- amorphous C37Si32N31 at 2.604 g/cm³: r2SCAN+rVV10 (remark: a learned potential made the glass) harmonic vibrational heat capacity per unit mass at 100 K 0.166 J/g·K, harmonic vibrational heat capacity per unit mass at 150 K 0.327 J/g·K, harmonic vibrational heat capacity per unit mass at 200 K 0.482 J/g·K, harmonic vibrational heat capacity per unit mass at 250 K 0.620 J/g·K, harmonic vibrational heat capacity per unit mass at 300 K 0.738 J/g·K, harmonic vibrational heat capacity per unit mass at 400 K 0.918 J/g·K
- melt-quenched amorphous SiCN (atomic ratio Si:C:N = 78:13:9, 2.483 g/cm3): r2SCAN+rVV10 (remark: a learned potential made the glass) harmonic vibrational heat capacity per unit mass at 100 K 0.253 J/g·K, harmonic vibrational heat capacity per unit mass at 150 K 0.424 J/g·K, harmonic vibrational heat capacity per unit mass at 200 K 0.559 J/g·K, harmonic vibrational heat capacity per unit mass at 250 K 0.659 J/g·K, harmonic vibrational heat capacity per unit mass at 300 K 0.733 J/g·K, harmonic vibrational heat capacity per unit mass at 400 K 0.829 J/g·K